hexagonal ordered W₀.₇₅Mo₀.₂₅S₂ (P6̄m2), applied [11̄00]–[0001] shear of +2.25% by PBE+D3(BJ) -> directionally averaged hole effective mass (harmonic mean) 0.671 mₑ, strain energy per atom 0.591 meV per atom, τ 0.470 GPa
HgZrN2 (R-3m) by WC -> directionally averaged hole effective mass (harmonic mean) 0.562 mₑ
cubic K₂SeBr₆ (Fm3̄m) by DFT-PBE (remark: doubtful) -> directionally averaged hole effective mass (harmonic mean) 1.167 mₑ
trigonal Ga₂AlN₃ (P3m1), (0001) plane strained biaxially by -1% by DFT-PBEsol -> directionally averaged hole effective mass (harmonic mean) 0.604 mₑ, strain energy per atom 3.198 meV per atom, mean in-plane stress σ∥ (positive = tensile) -4.557 GPa
SiGe (R-3m), -0.75% biaxial strain in the (0001) plane by optB88-vdW -> directionally averaged hole effective mass (harmonic mean) 0.087 mₑ, strain energy per atom 1.422 meV per atom, mean in-plane stress σ∥ (positive = tensile) -1.388 GPa
tetragonal GaNbO₄ (P4̄m2) by DFT (r2SCAN) (remark: doubtful) -> directionally averaged hole effective mass (harmonic mean) 1.095 mₑ
trigonal MgPbSe₂ (P3m1) by GLLB-SC -> directionally averaged hole effective mass (harmonic mean) 0.568 mₑ
tetragonal YNbO₄ (P4̄m2) by DFT-PBE (remark: doubtful) -> directionally averaged hole effective mass (harmonic mean) 1.391 mₑ
triclinic ordered ZnS₀.₅Se₀.₂₅Te₀.₂₅ (P1), P1 chemical order, 58% hetero-pairs by DFT-PBE -> directionally averaged hole effective mass (harmonic mean) 0.261 mₑ, energy relative to the Cm ordering 5.693 meV per atom
CsCuTiN2 (P-4m2) by RPBE -> directionally averaged hole effective mass (harmonic mean) 1.367 mₑ
monoclinic SnGeSiN₄ (Pm), under uniaxial strain of +1% in the [100] direction, other dimensions fixed by PBE+D3(BJ) (remark: doubtful) -> directionally averaged hole effective mass (harmonic mean) 3.026 mₑ
monoclinic TaNb₂VO₁₀ (Pm), at p = 12 GPa by GLLB-SC -> directionally averaged hole effective mass (harmonic mean) 2.664 mₑ
rhombohedral ZnTlGaO₄ (R3m), uniaxial strain ∥ [112̄0]: -2% by DFT-PBE (remark: doubtful) -> directionally averaged hole effective mass (harmonic mean) 0.537 mₑ
monoclinic HfSnSi₂O₈ (P2), (010) plane strained biaxially by +2% by DFT (r2SCAN) (remark: doubtful) -> directionally averaged hole effective mass (harmonic mean) 2.975 mₑ
24R-SiC, applied [0001]–[11̄00] shear of +1.2% by GFN1-xTB (tight binding) -> directionally averaged hole effective mass (harmonic mean) 0.925 mₑ; vs experimental value: unstrained SiC (phase not stated): hole mass = 1 m_e (mean value)
cubic ordered Cd₀.₅Zn₀.₅Ga₂O₄ (F4̄3m) by MS2 (remark: doubtful) -> directionally averaged hole effective mass (harmonic mean) 1.914 mₑ
cubic CaZrO₃ by DFT (LDA) (remark: doubtful) -> directionally averaged hole effective mass (harmonic mean) 1.226 mₑ
tetragonal BiCuSeO (P4/nmm), (110) plane strained biaxially by -2% by DFT-PBEsol (remark: doubtful: the gap is so narrow that the bands may be inverted) -> directionally averaged hole effective mass (harmonic mean) 0.404 mₑ; vs experimental value: BiCuSeO (P4/nmm): hole mass = 0.8 m_e (polycrystal, 298 K, density-of-states, undoped, single parabolic band analysis with acoustic phonon scattering, Seebeck and carrier concentration)
cubic CaTi₂SnO₆ (Fm3̄m) by DFT-PBE (remark: doubtful) -> directionally averaged hole effective mass (harmonic mean) 0.692 mₑ
monoclinic ordered ZnGa₀.₅Al₁.₅O₄ (Cm) by DFT-PBEsol (remark: doubtful) -> directionally averaged hole effective mass (harmonic mean) 1.494 mₑ
ScY2Al2N5 (R3m) by DFT-PBE -> directionally averaged hole effective mass (harmonic mean) 2.489 mₑ
trigonal HfSnS₂Se₂ (P3m1) by PBE+D3(BJ) -> directionally averaged hole effective mass (harmonic mean) 0.326 mₑ
In3AlN4 (Pm), +1.5% biaxial strain in the (001) plane by DFT-PBEsol -> directionally averaged hole effective mass (harmonic mean) 0.157 mₑ, strain energy per atom 4.825 meV per atom, mean in-plane stress σ∥ (positive = tensile) 3.753 GPa
rhombohedral ordered Cd₀.₅Mg₀.₅CS₃ (R3̄), (0001) plane strained biaxially by +0.5% by revTPSS -> directionally averaged hole effective mass (harmonic mean) 1.130 mₑ